Simulation summary

crystal, observed, method, θD from elastic constants [K]
alpha-iron, "Debye temperature 470 K (α, bulk)", revPBE, 453.1